First-principles data

VSn2 (P6422), (0001) surface, film thickness 9.7 Å / hybrid DFT (HSE06) (remark: doubtful: it includes the strain energy of another functional's geometry) / surface energy: 0.40 J m-2
LaRuSn3 (I4mm), (100) surface, film thickness 4.7 Å / DFT (r2SCAN) / surface energy: 0.92 J m-2